First-principles data

P substituting for Si at the coincidence interface of Si-terminated NiSi2(111) with Ti-terminated TiN(111), most stable site, one solute atom per 0.88 nm², matched at 7:12 surface cells, rotated by 10.9°, TiN strained by -2.8% and -2.8% | DFT (r2SCAN) (remark: an idealized interface, with no sites tried inside the TiN) | shortest P-Ni distance from the solute 2.31 Å | shortest P-Ti distance from the solute 2.56 Å | shortest P-Si distance from the solute 2.88 Å | Bader charge of the P solute -0.96 e | Voronoi volume of the P solute 14.5 Å³